DFT results

| Formula | Symmetry | experimental value | Theory | Remark | Formation energy per atom [eV atom⁻¹] |
|---|---|---|---|---|---|
| Nb2W2S5TeSe2 | Pm | - | PBE | doubtful: it includes the strain energy of another functional's geometry | -0.78 |
| AlGa3As4 | Pm-3m | - | PET-OMat-S (machine-learned potential) | - | -0.05 |
| 3C-SiC | No. 216 | formation enthalpy = -62.7 kJ/mol (3C, 298 K) | PET-MAD-S 1.6+D3(BJ) (machine-learned potential) | - | -0.37 |
| InGaNSb | No. 160 | - | PET-MAD-S 1.6 (machine-learned potential) | - | 0.02 |
| PbSnO3 | R3c | - | SevenNet-0 (machine-learned potential) | - | -1.44 |
| GeSb2Te4 | No. 160 | GeSb2Te4 (phase not stated): formation enthalpy = -92 kJ/mol, or -0.136 eV/atom | PET-OMat-S (machine-learned potential) | doubtful: it includes the strain energy of another functional's geometry | -0.11 |
| PbTiO3 | No. 140 | PbTiO3 (macedonite, P4mm): formation enthalpy = -1198.7 kJ/mol (298.15 K) | PBE | - | -2.29 |
| Al4BAs4Sb | No. 8 | - | r2SCAN | - | -0.33 |